Calculated properties

We ran r2SCAN on Y₂TaNbO₈ (space group P2, no. 3) (at p = 4 GPa) and found that its a is 5.086 Å, its b-axis lattice constant is 5.380 Å, its unit cell dimension c is 5.278 Å, its crystal density is 6.702 g cm⁻³, its ⟨d_NN⟩ is 1.967 Å and its minimum distance from Nb to its nearest neighbors is 1.850 Å.

We ran PBEsol on Au₈O₃S (space group P4̄2m, no. 111) and found that its a is 4.781 Å, its unit cell dimension c is 9.784 Å, its crystal density is 12.30 g cm⁻³, its ⟨d_NN⟩ is 2.057 Å, its minimum distance from S to its nearest neighbors is 2.223 Å and its longest center-to-vertex distance in the S coordination polyhedron is 2.223 Å.